Calculated properties

r2SCAN+D3(BJ)-ATM run on L12 LiAl3, applied [001]–[110] shear of +4.5% finished: lowest optical phonon frequency at Γ (imaginary shown as negative) = 222.3 1/cm
DFT-PBE run on antifluorite Rb2O finished: lowest optical phonon frequency at Γ (imaginary shown as negative) = 101.3 1/cm
DFT-r2SCAN run on trigonal aluminum gallium nitride AlGa3N4 in P3m1, no. 156 finished: lowest optical phonon frequency at Γ (imaginary shown as negative) = 111.2 1/cm
DFT-PBE run on pyrite-type PtSb2 finished: lowest optical phonon frequency at Γ (imaginary shown as negative) = 72.27 1/cm